GGA-PBEsol predicts that tetragonal Ti2Co4CuRh (P4/mmm, no. 123) (superlattice with 1/1 periodicity) has a density of states within about 0.4 eV of the Fermi energy of 1.147 states/eV per atom, a spin polarization near the Fermi level of -14.01 % and a largest single-site spin moment (m_max) of 0.265 μB. GGA-PBEsol gives Gd2BiO2 (I4/mmm) a density of states within about 0.4 eV of the Fermi energy of 0.151 states/eV per atom, a spin polarization near the Fermi level of -16.25 % and a largest single-site spin moment (m_max) of 6.830 μB. WC predicts that VZnGa2 (I-4m2) has a density of states within about 0.4 eV of the Fermi energy of 0.548 states/eV per atom. WC predicts that tetragonal Au3GaSe4 (I-42m, no. 121) has a density of states within about 0.4 eV of the Fermi energy of 0.507 states/eV per atom. PBEsol+D3(BJ) predicts that tetragonal ordered Ba0.25Sr0.75InP (I4mm, no. 107) has a density of states within about 0.4 eV of the Fermi energy of 0.290 states/eV per atom. vdW-DF3-opt2 predicts that tetragonal Ti2TaMoGeSi (P4mm, no. 99) (superlattice with 1/1 periodicity) has a density of states within about 0.4 eV of the Fermi energy of 0.688 states/eV per atom. PBEsol+SOC predicts that orthorhombic Hf2Sc4CuAu (Pmmm, no. 47) (superlattice with 1/1 periodicity) has a density of states within about 0.4 eV of the Fermi energy of 1.129 states/eV per atom. r²SCAN predicts that orthorhombic Cr4CoRh (Pmma, no. 51) (superlattice with 2/2 periodicity) (remark: doubtful: the cells may be in different spin or electronic states, so their differences needn't come from the stated change) has a density of states within about 0.4 eV of the Fermi energy of 0.802 states/eV per atom. GGA-PBEsol predicts that monoclinic WIr2 (C2/m, no. 12) has a density of states within about 0.4 eV of the Fermi energy of 0.809 states/eV per atom. HSE predicts that rutile NbO2 has a density of states within about 0.4 eV of the Fermi energy of 0.278 states/eV per atom. GGA-PBEsol predicts that rhombohedral Li4ReWS6 (R32, no. 155) (superlattice with 2/2 periodicity) has a density of states within about 0.4 eV of the Fermi energy of 0.463 states/eV per atom. AM05 gives tetragonal MnRhZn2 (P4/mmm, no. 123) a density of states within about 0.4 eV of the Fermi energy of 0.603 states/eV per atom, a spin polarization near the Fermi level of -46.55 % and a largest single-site spin moment (m_max) of 3.567 μB. DFT-LDA predicts that CaMgCu2 (P4/mmm) has a density of states within about 0.4 eV of the Fermi energy of 0.435 states/eV per atom. HSE gives tetragonal HfRu2Cu (P4/mmm, no. 123) a density of states within about 0.4 eV of the Fermi energy of 0.671 states/eV per atom. r²SCAN gives orthorhombic WFe3 (Cmcm, no. 63) a density of states within about 0.4 eV of the Fermi energy of 0.631 states/eV per atom, a spin polarization near the Fermi level of 27.87 % and a largest single-site spin moment (m_max) of 2.764 μB. MS-PBEl gives TaCu2Pd (Pmmn) a density of states within about 0.4 eV of the Fermi energy of 0.469 states/eV per atom. GGA-PBEsol predicts that monoclinic ordered LaZn0.5Cd0.5Si (Pc, no. 7) (superlattice with 2/2 periodicity) has a density of states within about 0.4 eV of the Fermi energy of 0.632 states/eV per atom. r²SCAN predicts that orthorhombic Pd3S (Cmcm, no. 63) has a density of states within about 0.4 eV of the Fermi energy of 0.497 states/eV per atom. HLE17 predicts that TaNbCo6 (P4/mmm) (1 + 1 superlattice) has a density of states within about 0.4 eV of the Fermi energy of 1.005 states/eV per atom. r2SCAN+SOC predicts that Zr4SeS (C2/m) has a density of states within about 0.4 eV of the Fermi energy of 0.544 states/eV per atom. PBEsol+SOC gives tetragonal CrFePt6 (P4/mmm, no. 123) (superlattice with 1/1 periodicity) a density of states within about 0.4 eV of the Fermi energy of 1.182 states/eV per atom, a largest single-site spin moment (m_max) of 3.207 μB and a largest magnitude of the atomic orbital moment μ_L of 0.184 μB. HSE gives trigonal VMo2 (P-3m1, no. 164) a density of states within about 0.4 eV of the Fermi energy of 0.473 states/eV per atom. WC gives orthorhombic UCo2Ni2Sn (Imm2, no. 44) (superlattice with 1/1 periodicity) a density of states within about 0.4 eV of the Fermi energy of 1.511 states/eV per atom. GGA-PBEsol predicts that SrMg2CuIn (I4mm) has a density of states within about 0.4 eV of the Fermi energy of 0.603 states/eV per atom.